We ran r2SCAN with HSE06 band edges on a Be substitutional on Al in Al1 F5 Sr1 in P21/c (site 4e at 0.3 0.21 0.66) and found that its number of unpaired electrons (q = 0) is 1 and its number of unpaired electrons (q = -1) is 0.00.

We ran r2SCAN with HSE06 band edges on N on O's site in Ba3Al(BO3)3 in R-3 (site 18f at 0.03 0.89 0.13, in the growth that favours it most) and found that its formation energy (EF = Eg/2) is 1.92 eV.

We ran r2SCAN on a learned potential's paths on Co migration by the vacancy mechanism in Co21Ga2B6 in Fm-3m (path: the easiest) and found that its activation barrier for hopping is 1.59 eV.

When the (101) surface of La2Bi in I4/mmm (ending in La over La and Bi and, on the other side, ending in La over Bi) is calculated with r2SCAN+rVV10, the mean E_surf is 1.04 J/m² and the mean tensile surface stress averaged over in-plane directions is 1.0 N/m.

When the (110) surface of NbIr3 in Pm-3m (ending in half a plane of Ir over NbIr) is calculated with r2SCAN, the average surface stress (fxx + fyy)/2 (positive in tension) is 1.7 N/m.

We ran r2SCAN on diffusion of interstitial Ge in N4 Si3 in P63/m (β-phase, +2 charge state) and found that its migration barrier height along [0 0 1] is 0.01 eV.

When an O substitutional on N in Bi1 Ca2 N1 Sr1 in P4/mmm (in the growth that favours it most) is calculated with r2SCAN+rVV10 with HSE06 band edges, the formation energy (EF = Eg/2) is -0.25 eV.

We ran r2SCAN with HSE06 band edges on a Nb substitutional on Mo in majindeite (Mg2Mo3O8) and found that its number of unpaired electrons (q = +1) is 0.00, its number of unpaired electrons (q = 0) is 1 and its number of unpaired electrons (q = -1) is 0.00.